First-principles data

According to LDA, a sheet of TaSSe [R3m] (4 layers) (remark: doubtful) has an electron work function of 6.01 eV.

According to HSEsol, a substitutional lithium impurity at the nickel site (LiNi) in Al<sub>10</sub>NiMo [#148] (substitution level 1/4) has an average DOS within approximately ±0.4 eV of the Fermi level of 0.378 states/eV per atom.

According to HSE06, the (110) surface of HgSe [Pmn21] (7.8 Å film) has a calculated direct gap E<sub>g</sub>,dir of 1.517 eV. When bulk HgSe (F-43m) is measured, the band gap is 0.0 eV (zero-gap material).

At the PBEsol level, Sn<sub>2</sub>NiCu<sub>2</sub>Au [#12] shows a formation energy of -0.13 eV per atom.

At the sX-LDA level, the neutral sulfur vacancy (VS) (site 1 of 4) in ZnCd<sub>5</sub>S<sub>4</sub>Te<sub>2</sub> [#156] (cell size N<sub>atoms</sub> = 36) shows a calculated largest eigenvalue gap in the neighborhood of the Fermi level of 0.514 eV and a calculated HOMO-LUMO energy gap ΔE<sub>HL</sub> of 0.514 eV.

At the HLE17 level, a substitutional copper impurity at the indium site (CuIn) in corundum-type In<sub>2</sub>O<sub>3</sub> [#167] (doped with 25% copper) (remark: doubtful) shows a calculated largest eigenvalue gap in the neighborhood of the Fermi level of 0.978 eV. In experiments on undoped In2O3 (corundum type, R-3c), the band gap is 3.0 eV (approximate).

According to r2SCAN, a neutral tin-on-aluminum antisite (SnAl) in Sn<sub>2</sub>Al<sub>3</sub>CoLa<sub>3</sub> [#157] (relative to the pure elements, supercell of 27 atoms) has a formation energy E<sub>f</sub> of -0.27 eV.

At the r2SCAN level, the (010) surface plane of PtMo<sub>2</sub>Ti<sub>3</sub> [#65] (6.6 Å thick film) shows an average DOS within approximately ±0.2 eV of the Fermi level of 1.083 states/eV per atom.

At the optB86b-vdW level, Ge<sub>2</sub>Bi<sub>2</sub>Se<sub>5</sub> [#8] (remark: doubtful: it includes the strain energy of another functional's geometry) shows a formation energy of -0.29 eV per atom.

According to HSEsol, the (100) surface of Ti2Pt2In [P4/mbm] (3.7 Å film) has a calculated band gap of 0.00 eV.

According to r2SCAN+rVV10, In<sub>2</sub>Pd<sub>5</sub>FeMg<sub>6</sub> [#12] (dopant pair: middle) has an average DOS within approximately ±0.4 eV of the Fermi level of 0.369 states/eV per atom, a spin polarization around the Fermi energy of -5.36 %, a cell spin magnetic moment of 5.171 Bohr magnetons and a largest local magnetic moment (spin contribution) of 2.814 Bohr magnetons.

At the r2SCAN level, the (100) surface plane of Sn<sub>3</sub>TeSe<sub>3</sub> [#11] (8.8 Å thick film) shows a nearest-neighbor distance averaged over all atoms of 2.757 angstrom, a z<sub>max</sub> − z<sub>min</sub> of the slab's atomic positions of 6.752 angstrom and a minimum interatomic distance of 2.655 angstrom.